DFT results

We ran r2SCAN meta-GGA on LuLaSr<sub>2</sub>F<sub>10</sub> (C2) (remark: doubtful: the cell and its end members may not have kept one structure) and found that its energy of mixing ΔE<sub>mix</sub> (reference states: SrLuF<sub>5</sub> and SrLaF<sub>5</sub>, both in space group C2/c) is 8.982 meV per atom.